DFT results

HgNi3O6 (C2/m) by r2SCAN meta-GGA (remark: the magnetic order is undecided) => highest magnetic moment on any atom 0.85 μ_B, volume magnetization μ_0M 0.00 T, absolute value of the spin polarization at E_F 100 %, magnetic energy difference ΔE = E_other − E_FM (lowest-energy other order) -3 meV per magnetic atom
EuGa2H8 (I4/m) by r2SCAN meta-GGA => volume 16 Å3/atom
InSnGeTe (R3̄m) by r²SCAN+rVV10 => volumetric mass density 5.62 g/cc, energy relative to competing phases 14 meV atom⁻¹, cohesive energy E_c 3.38 eV per atom
BeAlH₅ (P2₁) by HSE06 hybrid DFT => volume 9 Å3/atom
FeOBr (Pca21) by r²SCAN+rVV10 => calculated minimum direct band gap 1.54 eV
CsPb2F5 (P-3m1) by HSE06 hybrid DFT => calculated minimum direct band gap 5.01 eV
AlV₂BO₈ (C2) by r2SCAN meta-GGA => formation energy -2.6 eV per atom
KMgNiF₇ (Imma) by r2SCAN meta-GGA => formation energy -2.7 eV per atom
Mn₄Br₇Cl₃ (Cm) by r²SCAN+rVV10 => volume 26 Å3/atom
TbDyO₂Cl₂ (Pmma) by DFT (PBE) => formation energy -3.1 eV per atom
CrVO3 (P2/c) by r²SCAN+U => formation energy -2.4 eV per atom
SrLaNbVO₆ (Pc) by HSE06 hybrid DFT => highest magnetic moment on any atom 2.10 μ_B, volume magnetization μ_0M 0.00 T, magnetic energy difference ΔE = E_other − E_FM (lowest-energy other order) -25 meV per magnetic atom